Computed values

When monoclinic MnRh2Pt8 (C2/m) is calculated with DFT (r2SCAN), the minimum Pt–Pt interatomic distance is 2.71 Å, the shortest Rh–Pt bond length is 2.72 Å and the shortest Mn–Pt bond length is 2.73 Å.
We ran r²SCAN+rVV10 on orthorhombic NaHI2 (Pnma) and found that its shortest H–I bond length is 1.85 Å and its shortest Na–I bond length is 3.15 Å.
We ran DFT (r2SCAN) on Y2Zn3Sn (Fmmm) and found that its minimum Zn–Zn interatomic distance is 2.48 Å, its shortest Zn–Sn bond length is 2.67 Å, its shortest Y–Zn bond length is 3.07 Å and its shortest Y–Sn bond length is 3.18 Å.
When orthorhombic La2EuPt3Pb3 (Amm2) is calculated with DFT (r2SCAN), the shortest Pt–Pb bond length is 2.88 Å, the shortest La–Pt bond length is 3.12 Å and the shortest Eu–Pt bond length is 3.22 Å.
When cubic K2UPuO6 (Fm-3m) is calculated with DFT (r2SCAN), the shortest U–O bond length is 2.08 Å, the shortest Pu–O bond length is 2.22 Å and the shortest K–O bond length is 3.04 Å.
We ran r²SCAN+rVV10 on SrAl2Te4 (Cccm) and found that its shortest Al–Te bond length is 2.62 Å and its shortest Sr–Te bond length is 3.47 Å.
When AuInSe2 (P-421m) is calculated with r²SCAN+rVV10, the shortest Au–Se bond length is 2.42 Å and the shortest In–Se bond length is 2.65 Å.
When tetragonal Pu2Rh2In (P4/mbm) is calculated with DFT (r2SCAN), the shortest Pu–Rh bond length is 2.78 Å and the shortest Rh–In bond length is 2.93 Å.
We ran DFT (r2SCAN) on hexagonal Zr6ZnAs2 (P-62m) and found that its shortest Zr–Zn bond length is 2.66 Å and its shortest Zr–As bond length is 2.83 Å.
When orthorhombic VCuGaAl (Pmmm) is calculated with DFT (r2SCAN), the shortest Cu–Al bond length is 2.63 Å and the shortest V–Ga bond length is 2.63 Å.
We ran DFT (r2SCAN) on tetragonal TiMn4Pd15 (P4/mmm) and found that its minimum Pd–Pd interatomic distance is 2.73 Å, its shortest Ti–Pd bond length is 2.73 Å and its shortest Mn–Pd bond length is 2.75 Å.
When tetragonal MnPdGa2 (P4/mmm) is calculated with DFT (r2SCAN), the shortest Mn–Ga bond length is 2.67 Å and the shortest Pd–Ga bond length is 2.67 Å.